First-principles data

- infinite-layer NiLaO2: DFT (r2SCAN) mean Ni spin moment together with the spin it induces in its surroundings 0.89 μ_B
- MnTe (manganese telluride) [Pnma, no. 62]: DFT (r2SCAN) mean Mn spin moment together with the spin it induces in its surroundings 4.75 μ_B
- MnCo2Na2O6 [C2/m, no. 12]: r²SCAN+U mean Mn spin moment together with the spin it induces in its surroundings 3 μ_B
- NiCsP3O9 [R3, no. 146]: r²SCAN+U mean Ni spin moment together with the spin it induces in its surroundings 2 μ_B
- NaSrFeF6 [P212121]: r²SCAN+U mean Fe spin moment together with the spin it induces in its surroundings 5 μ_B
- Ru4YCa [F-43m, no. 216]: DFT (r2SCAN) mean Ru spin moment together with the spin it induces in its surroundings 0.83 μ_B
- HfEuS3 [Pnma, no. 62]: r²SCAN+U mean Eu spin moment together with the spin it induces in its surroundings 6.98 μ_B
- MnMoO4 (manganese molybdate) [Cmcm, no. 63]: r²SCAN+U mean Mn spin moment together with the spin it induces in its surroundings 5 μ_B
- V2NiBiO8 [P-3m1, no. 164]: r²SCAN+U mean Ni spin moment together with the spin it induces in its surroundings 3 μ_B
- Ta2CrMg2O8 [P-1, no. 2]: DFT (r2SCAN) mean Cr spin moment together with the spin it induces in its surroundings 3.97 μ_B
- orthorhombic lanthanum manganite: DFT (r2SCAN) mean Mn spin moment together with the spin it induces in its surroundings 3.99 μ_B
- V2O2CN2 [P-3m1, no. 164]: DFT (r2SCAN) mean V spin moment together with the spin it induces in its surroundings 2 μ_B
- Co2Ac3NaO9 [P321, no. 150]: r²SCAN+U mean Co spin moment together with the spin it induces in its surroundings 1 μ_B
- GeV2S4 [C2/m, no. 12]: DFT (r2SCAN) (remark: With all its spins parallel, the crystal lies 2.0 meV per spin above this order in r2SCAN, which is far more than in the model. So its spins don't follow the model, and none of these values can be relied on) mean V spin moment together with the spin it induces in its surroundings 1.84 μ_B
- TiInMnTe3 [P21/m, no. 11]: DFT (r2SCAN) (remark: With all its spins parallel, the crystal lies 31 meV per spin above this order in r2SCAN+rVV10, which is far less than in the model. So its spins don't follow the model, and none of these values can be relied on) mean Mn spin moment together with the spin it induces in its surroundings 4.49 μ_B, mean Ti spin moment together with the spin it induces in its surroundings 0.77 μ_B
- CoBa2F6 [I4/mmm, no. 139]: r²SCAN+U mean Co spin moment together with the spin it induces in its surroundings 3 μ_B